Bi4SSeTe4 (space group Cm); HSE06+D3(BJ); calculated VBM–CBM gap: 1.1 eV
InZrN2 (space group Imma); GGA-PBEsol; calculated VBM–CBM gap: 0.0 eV
BaLi<sub>4</sub>As<sub>2</sub> (space group R-3m, rhombohedral), in the BaLi<sub>4</sub>Sb<sub>2</sub> lattice; AM05+SOC; calculated VBM–CBM gap: 0.7 eV
Ti<sub>3</sub>Se<sub>4</sub>Te<sub>2</sub> (space group C2/m, monoclinic), in the Hf<sub>3</sub>Se<sub>4</sub>Te<sub>2</sub> lattice; OFR2; calculated VBM–CBM gap: 0.0 eV
Ti<sub>3</sub>VAl<sub>2</sub>N<sub>2</sub> (space group P3m1, trigonal); WC; calculated VBM–CBM gap: 0.0 eV
BaSrPt<sub>2</sub>Pb<sub>6</sub> (space group Amm2, orthorhombic); HSEsol; calculated VBM–CBM gap: 0.0 eV
MgNb5O12 (space group C2); r2SCAN+D3(BJ)-ATM (remark: doubtful: a missing or small moment may come from starting with too little spin, or none); calculated VBM–CBM gap: 0.0 eV
titanium nitride bromide (TiNBr) (space group R-3m, rhombohedral), (0001)-plane biaxial strain: +0.75%; r2SCAN+rVV10; calculated VBM–CBM gap: 0.8 eV